{"compound": "polar orthorhombic (Pca21) ZrO2", "system": "(111) film at -3% biaxial strain, uniform polarization reversal with the polar and spacer layers swapping roles", "method": "HSE06 on r2SCAN+rVV10 geometries", "computed band gap Eg (at the transition state) [eV]": 5.68}
{"compound": "cubic diamond (C)", "system": "H–Al defect pair (H_i–Al_C), charge 0, Cs symmetry, local vibrational mode: the highest of 2, an asymmetric C-H-Al stretch", "method": "RPBE at r2SCAN's lattice", "mode frequency (harmonic) [cm^-1]": 2663}
{"compound": "chlorinated monoclinic HfO2(-111), with 2.3 terminal Cl and 6.9 bridging Cl per nm²", "system": "HfCl4 adsorbed, 1.31 nm² cell", "method": "HSE06-D3(BJ)//r2SCAN+rVV10", "remark": "not checked against measurements; includes the strain of a crowded layer", "adsorption energy for molecular (undissociated) adsorption, negative if favorable [eV]": -0.78}
{"compound": "non-crystalline In–Ga–Zn oxide with [In]:[Ga]:[Zn] = 2:1:3", "system": "Zn atom (bonded to 2 O; to 3 O without the defect; 2.26 Å from the defect) at an O vacancy (charge 0; the missing O was bonded to 1 In and 2 Zn; nearest metals In at 1.2 Å, Zn at 2.3 Å, Zn at 2.4 Å, In at 3.0 Å and Zn at 3.1 Å)", "method": "LAK on r2SCAN geometries", "remark": "such values missed their lab check; a learned potential made the glass; includes a lasting rearrangement of the glass", "⁶⁷Zn C_Q [MHz]": 47.1}
{"compound": "bare Ru(0001)", "system": "reaction [C5H6O2]H* + Ru(EtCp)(NC4H4) → [C5H6O2]Ru(NC4H4)* + EtCpH (Ru(EtCp)(NC4H4) = (ethylcyclopentadienyl)(pyrrolyl)ruthenium) at a full inhibitor layer of acetylacetone (enol) (bound by Hacac → C5H7O2* + ½ H2; 2.5 per nm²), 1.57 nm² cell, gas at 10 Pa", "method": "transition-state theory on r2SCAN+rVV10", "remark": "not checked against measurements; from a constrained structure, not a true saddle; the final products' energy is unknown; with estimated vibrations", "base-10 logarithm of the per-site net rate in s⁻¹ at 150 °C, assuming no competing reactions": -37.1, "base-10 logarithm of the per-site net rate in s⁻¹ at 250 °C, assuming no competing reactions": -30.3, "base-10 logarithm of the per-site net rate in s⁻¹ at 350 °C, assuming no competing reactions": -25.6}
{"compound": "β-Si3N4(0001) with 6.0 OH and 6.0 NH per nm²", "system": "Cl atom (in Cl3Hf; bonded to Hf; one of 3 alike) of the adsorbed product of the step O-H* + HfCl4 → O-HfCl3* + HCl, coverage 0.67 per nm²", "method": "r2SCAN ΔSCF on r2SCAN+rVV10 geometries", "remark": "its lab check passed, but had no case like this; the surface is metastable, as it has a lower form; the product may have lower forms", "BE(Cl 2p3/2) relative to E_vac of the surface prior to adsorption (single-line experimental calibration) [eV]": 205.47}
{"compound": "TiO2 anatase", "system": "(001) film at +1% biaxial strain, space group I41/amd, the ideal anatase cell's axes a ≤ b", "method": "DFT-LDA", "remark": "the same calculation in r2SCAN+rVV10 missed its lab check; r2SCAN+rVV10 missed a lab check of how strain shifts anatase's soft mode", "soft-mode frequency (E ∥ a) [cm^-1]": 221, "frequency of the b-polarised soft phonon [cm^-1]": 221, "soft-mode frequency (E ∥ c) [cm^-1]": 354, "relative contribution of the soft mode to the lattice dielectric constant along a": 0.85, "b-axis soft-mode contribution normalized to the b-axis ionic dielectric constant": 0.85, "fraction of the c-axis ionic permittivity due to the soft mode": 1}
{"compound": "surface reaction Al(N(CH3)2)3(ads) + TiI4(ads) → Al(N(CH3)2)3I(ads) + TiI3(ads) on Al-terminated γ-TiAl(110)", "method": "optB88-vdW//rev-vdW-DF2", "remark": "this method puts whole depositions too far uphill; an adsorbed state has a lower form, perhaps behind a barrier", "surface reaction energy ΔE, each adsorbate in its own cell [eV]": -1.25}
{"compound": "the gas-phase dissociation SnCpMe3 → SnMe3 + Cp", "method": "r2SCAN-D4//ωB97X-D3(BJ)", "remark": "not checked against measurements", "dissociation energy at 0 K [eV]": 2.26}
{"compound": "Ti", "space_group": "P63/mmc, no. 194", "system": "aluminum atoms randomly occupying titanium lattice sites, 6.2 per 100 lattice sites, atoms at rest, averaged over directions", "method": "PBEsol + Kubo-Greenwood", "remark": "not checked against measurements", "residual (zero-temperature) resistivity [μΩ cm]": 91.4, "concentration-normalised residual resistivity of the defects [μΩ cm per % of sites]": 15}
{"compound": "individual copper atom adsorbed on the (111) surface of gold under an equibiaxial compressive strain of 3%", "method": "r2SCAN+rVV10", "remark": "not checked against measurements", "lowest-barrier direction's hop activation energy [eV]": 0.059}
{"compound": "gas-phase dissociative ionization e⁻ + MeOCH2CH2OMe → CH3OCH2CH2O + CH3⁺ + 2 e⁻", "system": "parent molecule: 1,2-dimethoxyethane", "method": "ωB97M-V//ωB97X-D3(BJ)", "0 K thermochemical limit for the reaction [eV]": 13.19}
{"compound": "t-phase Hf0.5Zr0.5O2 (P42/nmc) with 6.25% Sc (cation-site basis) and 1.56% compensating O vacancies (O-site basis)", "system": "clamped to the polar phase's (001) plane at -3% biaxial strain, in its own lowest orientation, one quasi-random Hf15Zr15Sc2O63 cell", "method": "r2SCAN+rVV10", "volume per cation [Å3]": 32.36, "average biaxial film stress σf (compressive negative) [GPa]": -9.2}
{"compound": "amorphous InGaZnO4 cooled from the melt at 270 K/ps", "system": "In atom (neighbours O at 2.00, 2.05 and 2.15 Å; nearest metal Zn at 3.01 Å; 1.62 Å from the defect) with the most spin in its sphere at an O vacancy (charge +1; the missing O was bonded to 1 In and 3 Zn; nearest metals In at 1.6 Å, Zn at 1.9 Å, Zn at 2.3 Å, Zn at 2.4 Å and Ga at 3.6 Å)", "method": "DFT (r2SCAN)", "remark": "a learned potential made the glass; this form is never the stable one in HSE06", "site-projected s spin magnetisation (PAW sphere) [electrons]": 0.069, "on-site p spin magnetisation within the PAW radius [electrons]": 0.073, "net spin of d character in the atom's projector augmented-wave sphere [electrons]": 0.009}
{"compound": "cyclo[C(CC)CCHCHCH](a) → CCHCHCHCCC(a) step on a CoAl(110) slab with mixed Al–Co termination", "method": "rev-vdW-DF2", "remark": "this method missed its lab check", "activation energy from the adsorbed reactant [eV]": 0.87}
{"compound": "MoO2Cl2 + H2 → MoH(O)(OH)Cl2 (addition, gas phase)", "method": "ωB97X-D3(BJ)", "entropy of reaction at 298 K and 1 bar [J/(mol K)]": -109.7, "ΔZPVE from reactants to products [kJ/mol]": 21.3}
{"compound": "wurtzite BeO", "space_group": "P63mc", "system": "H migration by the interstitial mechanism, path: the lowest for long-range travel within one plane, charge +1", "method": "hybrid DFT (HSE06)", "remark": "not checked against measurements", "barrier height for migration [eV]": 0.74}
{"compound": "CoSi2(111) without adsorbates, its outer trilayer consisting of one Co plane between two Si planes", "system": "Si atom (bonded to O and 3 C) of intact adsorbed SiMe3(OH), coverage 0.91 per nm²", "method": "PBEsol ΔSCF on r2SCAN+rVV10 geometries", "remark": "its lab check passed, but had no case like this; the hole is probably overscreened in this small cell", "EB(Si 2p3/2) (EF = 0, calibrated to one experimental line) [eV]": 101.61, "Si 2p3/2 core-level shift with respect to the substrate line [eV]": 2.03}
{"compound": "Al2Ca", "space_group": "Fd-3m", "system": "randomly placed Ca atoms on Al sites, 5.9 per 100 lattice sites, or 9% of the Al sites", "method": "DFT (PBEsol)", "shortest Ca–Ca distance [Å]": 3.01, "d_min(Ca–Al) [Å]": 2.89, "shortest Al–Al distance [Å]": 2.61}
{"compound": "B2Hf3Ir5", "space_group": "P4/mbm, no. 127", "system": "r2SCAN structure", "method": "DFT (PBEsol)", "mean Fermi velocity vF [×10⁵ m/s]": 7.09}
{"compound": "ferroelectric orthorhombic (Pca2_1) HfO2 with 1.56% uncompensated oxygen vacancies (per O site)", "system": "(111) film at +2% biaxial strain, Hf32O63 cell, uniform polarization reversal with the polar and spacer layers swapping roles", "method": "DFT (r2SCAN)", "remark": "not checked against measurements; another path to the same state is lower", "polarisation switching barrier [meV per formula unit]": 51.6}
{"compound": "non-symmetric 30° GB on (-1 -5 7)_1/(1 -7 5)_2 in TiSi2 (Strukturbericht C54)", "system": "with a the shortest axis and c the longest", "method": "LAK + Landauer transport", "remark": "the same calculation in r2SCAN missed its lab check on pure metals' clean boundaries", "area-normalized resistance [fΩ m²]": 2.01, "mean electron reflectance with the (-1 -5 7) grain as the incident side [%]": 55.1, "mean electron reflectance with the (1 -7 5) grain as the incident side [%]": 55.4, "area-normalized Landauer conductance [×10¹⁵ S/m²]": 0.2744}
{"compound": "the gas-phase reaction Mo(MeCp)(CO)2(NO) + SiH(NH2)3 → MoH(CO)2(NO) + Si(NH2)3(cyclo[C(CH3)CHCHCHCH])", "system": "second reactant: a molecular model of a hydride on nitride; surface modeled: silicon nitride", "method": "transition-state theory with Eckart tunneling on PW6B95-D3(BJ)//ωB97X-D3(BJ)", "remark": "not checked against measurements; in ωB97M-V at 300 °C it's limited by the products' separation, so only an upper bound; another of the model's groups binds in the highest saddle, which may lie too low", "common logarithm of the high-pressure limiting rate coefficient in cm³ molecule⁻¹ s⁻¹ at 100 °C": -52.3, "common logarithm of the high-pressure limiting rate coefficient in cm³ molecule⁻¹ s⁻¹ at 200 °C": -42.9, "common logarithm of the high-pressure limiting rate coefficient in cm³ molecule⁻¹ s⁻¹ at 300 °C": -36.7, "common logarithm of the high-pressure limiting rate coefficient in cm³ molecule⁻¹ s⁻¹ at 400 °C": -32.3}
{"compound": "gaseous WOI", "system": "name: iodooxotungsten", "method": "ωB97M-V//ωB97X-D3(BJ)", "remark": "not checked against measurements; a ground state's spin is unsure; probably a little low, as the bonds to iodine come out too short", "vertical detachment energy of the anion [eV]": 2.09}